DFT results

| Compound | Case | Functional | Remark | Result |
|---|---|---|---|---|
| Si(110), with one F on each top Si atom | etch step (*Si)(*SiF)SiF2 + HF(g) → (*Si)SiF3 + *SiHF (HF breaking the Si-Si chain bond; once the site has reacted with 1 F2), 1.25 nm² cell | transition-state theory on HSE06-D3(BJ)//r2SCAN+rVV10 with a CCSD(T) cluster correction | r2SCAN+rVV10 missed its lab check on barriers | common logarithm of the rate in s⁻¹ per empty site for crossing the barrier from the gas at 1 Torr and 25 °C -24.2; common logarithm of the rate in s⁻¹ per empty site for crossing the barrier from the gas at 1 Torr and 250 °C -12.7; common logarithm of the rate in s⁻¹ per empty site for crossing the barrier from the gas at 1 Torr and 600 °C -6.5; log10 of the elementary-step rate constant in s⁻¹ from the adsorbed state at T = 25 °C -17.9; log10 of the elementary-step rate constant in s⁻¹ from the adsorbed state at T = 250 °C -5.2 |
| hydroxylated α-cristobalite SiO2(101) (4.9 OH/nm², single silanols) | etch step (*O)3SiH + HCl(g) → (*O)2SiHCl + *OH (HCl breaking the Si-O back bond), 1.63 nm² cell | transition-state theory on HSE06-D3(BJ)//r2SCAN+rVV10 with a CCSD(T) cluster correction | r2SCAN+rVV10 missed its lab check on barriers | common logarithm of the rate in s⁻¹ per empty site for crossing the barrier from the gas at 1 Torr and 25 °C -19.5; common logarithm of the rate in s⁻¹ per empty site for crossing the barrier from the gas at 1 Torr and 250 °C -10.1; common logarithm of the rate in s⁻¹ per empty site for crossing the barrier from the gas at 1 Torr and 600 °C -5.1; log10 of the elementary-step rate constant in s⁻¹ from the adsorbed state at T = 25 °C -17.1; log10 of the elementary-step rate constant in s⁻¹ from the adsorbed state at T = 250 °C -4.6; log10 of the elementary-step rate constant in s⁻¹ from the adsorbed state at T = 600 °C 2.0 |